DFT results

When triclinic Mg₂ScWO₆ (space group No. 1) is calculated with r2SCAN+U, the K/μ is 2.01, the longitudinal wave velocity is 7.14 km/s, the shear wave velocity is 3.91 km/s, the average sound speed v_avg is 4.36 km/s, the Debye temperature θ_D is 585 K and the minimal lattice thermal conductivity (k_min) is 1.7 W/m·K.
We ran r2SCAN on hexagonal TiAuAl (space group No. 194) (remark: metallic, and in good metals electrons carry most of the heat) and found that its K/μ is 2.19, its longitudinal wave velocity is 4.90 km/s, its shear wave velocity is 2.61 km/s, its average sound speed v_avg is 2.92 km/s, its Debye temperature θ_D is 342 K and its minimal lattice thermal conductivity (k_min) is 0.87 W/m·K.
We ran r2SCAN on orthorhombic Ca₄(CN₂)N₂ (space group No. 62) and found that its K/μ is 2.23, its longitudinal wave velocity is 6.51 km/s, its shear wave velocity is 3.45 km/s, its average sound speed v_avg is 3.86 km/s, its Debye temperature θ_D is 460 K and its minimal lattice thermal conductivity (k_min) is 1.2 W/m·K.
We ran r2SCAN on trigonal NaCaLaF₆ (space group No. 143) and found that its K/μ is 1.98, its longitudinal wave velocity is 5.47 km/s, its shear wave velocity is 3.01 km/s, its average sound speed v_avg is 3.35 km/s, its Debye temperature θ_D is 422 K and its minimal lattice thermal conductivity (k_min) is 1.1 W/m·K.
When monoclinic AlH₂P₃O₁₀ (space group No. 14) is calculated with r2SCAN, the K/μ is 1.18, the longitudinal wave velocity is 5.86 km/s, the shear wave velocity is 3.69 km/s, the average sound speed v_avg is 4.06 km/s, the Debye temperature θ_D is 543 K and the minimal lattice thermal conductivity (k_min) is 1.5 W/m·K.
When orthorhombic Y₂ScN₃ (space group No. 71) is calculated with r2SCAN, the K/μ is 1.33, the longitudinal wave velocity is 8.17 km/s, the shear wave velocity is 5.01 km/s, the average sound speed v_avg is 5.53 km/s, the Debye temperature θ_D is 689 K and the minimal lattice thermal conductivity (k_min) is 1.8 W/m·K.
We ran r2SCAN on CuTaF6 (space group R-3) and found that its K/μ is 1.79, its longitudinal wave velocity is 2.30 km/s, its shear wave velocity is 1.30 km/s, its average sound speed v_avg is 1.45 km/s, its Debye temperature θ_D is 179 K and its minimal lattice thermal conductivity (k_min) is 0.47 W/m·K.
When PtAgB (space group R-3m) is calculated with r2SCAN (remark: metallic, and in good metals electrons carry most of the heat), the K/μ is 2.89, the longitudinal wave velocity is 3.78 km/s, the shear wave velocity is 1.84 km/s, the average sound speed v_avg is 2.07 km/s, the Debye temperature θ_D is 257 K and the minimal lattice thermal conductivity (k_min) is 0.72 W/m·K.
We ran r2SCAN+U on Ca2NiF6 (space group P42/mnm) and found that its K/μ is 2.97, its longitudinal wave velocity is 6.14 km/s, its shear wave velocity is 2.96 km/s, its average sound speed v_avg is 3.32 km/s, its Debye temperature θ_D is 409 K and its minimal lattice thermal conductivity (k_min) is 1.1 W/m·K.
We ran r2SCAN on tetragonal Y₂ZrIn (space group No. 123) (remark: metallic, and in good metals electrons carry most of the heat) and found that its K/μ is 1.85, its longitudinal wave velocity is 4.26 km/s, its shear wave velocity is 2.39 km/s, its average sound speed v_avg is 2.66 km/s, its Debye temperature θ_D is 262 K and its minimal lattice thermal conductivity (k_min) is 0.55 W/m·K.
When triclinic La₆CrGe₂Se₁₄ (space group No. 1) is calculated with r2SCAN+rVV10, the K/μ is 1.98, the longitudinal wave velocity is 4.04 km/s, the shear wave velocity is 2.22 km/s, the average sound speed v_avg is 2.47 km/s, the Debye temperature θ_D is 247 K and the minimal lattice thermal conductivity (k_min) is 0.53 W/m·K.
We ran r2SCAN on monoclinic Sc₂Co₂Sn₂C (space group No. 12) (remark: metallic, and in good metals electrons carry most of the heat) and found that its K/μ is 2.35, its longitudinal wave velocity is 4.87 km/s, its shear wave velocity is 2.54 km/s, its average sound speed v_avg is 2.84 km/s, its Debye temperature θ_D is 331 K and its minimal lattice thermal conductivity (k_min) is 0.85 W/m·K.
We ran r2SCAN+U on AgNiCo3O8 (space group C2/m) and found that its K/μ is 2.38, its longitudinal wave velocity is 5.34 km/s, its shear wave velocity is 2.77 km/s, its average sound speed v_avg is 3.10 km/s, its Debye temperature θ_D is 410 K and its minimal lattice thermal conductivity (k_min) is 1.2 W/m·K.
We ran r2SCAN on tetragonal Ca₂Zn₄Ga₃Al (space group No. 115) (remark: metallic, and in good metals electrons carry most of the heat) and found that its K/μ is 1.81, its longitudinal wave velocity is 4.74 km/s, its shear wave velocity is 2.67 km/s, its average sound speed v_avg is 2.97 km/s, its Debye temperature θ_D is 333 K and its minimal lattice thermal conductivity (k_min) is 0.79 W/m·K.
When Ta3Mo3N4 (space group P4mm) is calculated with r2SCAN (remark: metallic, and in good metals electrons carry most of the heat), the K/μ is 1.85, the longitudinal wave velocity is 6.69 km/s, the shear wave velocity is 3.75 km/s, the average sound speed v_avg is 4.17 km/s, the Debye temperature θ_D is 549 K and the minimal lattice thermal conductivity (k_min) is 1.5 W/m·K.
When monoclinic La₃SnTe₂ (space group No. 15) is calculated with r2SCAN+rVV10 (remark: metallic, and in good metals electrons carry most of the heat), the K/μ is 1.82, the longitudinal wave velocity is 3.90 km/s, the shear wave velocity is 2.20 km/s, the average sound speed v_avg is 2.44 km/s, the Debye temperature θ_D is 224 K and the minimal lattice thermal conductivity (k_min) is 0.44 W/m·K.
When SrAg2Se2 (space group P-3m1) is calculated with r2SCAN+rVV10, the K/μ is 3.00, the longitudinal wave velocity is 3.59 km/s, the shear wave velocity is 1.72 km/s, the average sound speed v_avg is 1.94 km/s, the Debye temperature θ_D is 199 K and the minimal lattice thermal conductivity (k_min) is 0.47 W/m·K.
When Ba3Bi2Se6 (space group C2/m) is calculated with r2SCAN+rVV10, the K/μ is 2.45, the longitudinal wave velocity is 3.30 km/s, the shear wave velocity is 1.70 km/s, the average sound speed v_avg is 1.90 km/s, the Debye temperature θ_D is 177 K and the minimal lattice thermal conductivity (k_min) is 0.36 W/m·K.
When Sc6RhGa5 (space group Cmmm) is calculated with r2SCAN (remark: metallic, and in good metals electrons carry most of the heat), the K/μ is 2.39, the longitudinal wave velocity is 5.13 km/s, the shear wave velocity is 2.66 km/s, the average sound speed v_avg is 2.97 km/s, the Debye temperature θ_D is 336 K and the minimal lattice thermal conductivity (k_min) is 0.84 W/m·K.
We ran r2SCAN+U on cubic LiTl₂MoF₆ (space group No. 225) and found that its K/μ is 2.87, its longitudinal wave velocity is 3.28 km/s, its shear wave velocity is 1.60 km/s, its average sound speed v_avg is 1.79 km/s, its Debye temperature θ_D is 219 K and its minimal lattice thermal conductivity (k_min) is 0.60 W/m·K.
We ran r2SCAN+U on BaGaCr2O8 (space group P-3) (remark: metallic, and in good metals electrons carry most of the heat) and found that its K/μ is 1.14, its longitudinal wave velocity is 4.38 km/s, its shear wave velocity is 2.79 km/s, its average sound speed v_avg is 3.06 km/s, its Debye temperature θ_D is 377 K and its minimal lattice thermal conductivity (k_min) is 0.95 W/m·K.
We ran r2SCAN on orthorhombic La₂Zn₃In₃ (space group No. 47) (remark: metallic, and in good metals electrons carry most of the heat) and found that its K/μ is 1.84, its longitudinal wave velocity is 3.67 km/s, its shear wave velocity is 2.06 km/s, its average sound speed v_avg is 2.29 km/s, its Debye temperature θ_D is 235 K and its minimal lattice thermal conductivity (k_min) is 0.51 W/m·K.
When tetragonal Sn₃AsP₂ (space group No. 139) is calculated with r2SCAN (remark: metallic, and in good metals electrons carry most of the heat), the K/μ is 1.67, the longitudinal wave velocity is 4.78 km/s, the shear wave velocity is 2.76 km/s, the average sound speed v_avg is 3.06 km/s, the Debye temperature θ_D is 324 K and the minimal lattice thermal conductivity (k_min) is 0.73 W/m·K.
When tetragonal ScCrRh₂ (space group No. 123) is calculated with r2SCAN (remark: metallic, and in good metals electrons carry most of the heat), the K/μ is 3.24, the longitudinal wave velocity is 5.30 km/s, the shear wave velocity is 2.48 km/s, the average sound speed v_avg is 2.79 km/s, the Debye temperature θ_D is 335 K and the minimal lattice thermal conductivity (k_min) is 0.93 W/m·K.